Calculated properties

crystal & symmetry & measured & method & remark & formation energy [eV/atom] \\
\hline
MgSr$_2$PdO$_5$ & Immm & - & PBEsol & - & -1.7 \\
Mo$_2$N (dimolybdenum nitride) & P4$_2$/mnm & Mo2N (phase not stated): formation enthalpy = -19.5 kcal/mol (298.15 K, combustion calorimetry) & HSE06 & doubtful: it includes the strain energy of another functional's geometry & -0.2 \\
Hg$_6$Zn$_4$Se$_2$TeS$_7$ & Pm & - & PBEsol & - & -0.3 \\
Lu$_5$BiS$_4$ & Immm & - & r2SCAN+SOC & doubtful: it includes the strain energy of another functional's geometry & -1.8 \\
PdSnS$_4$ & P2/m & - & r2SCAN+D3(BJ) & doubtful: it includes the strain energy of another functional's geometry & -0.5 \\
IrTl$_2$SbO$_8$ & Cmmm & - & SCAN+rVV10 & - & -1.0 \\
SnPtS2Te2 & P2/m & - & rev-vdW-DF2 & doubtful: it relaxed to a cell whose proportions differ from the given one's by over 8% & -0.4 \\
GdZnSi & P-6m2 & - & SCAN+rVV10 & - & -0.7 \\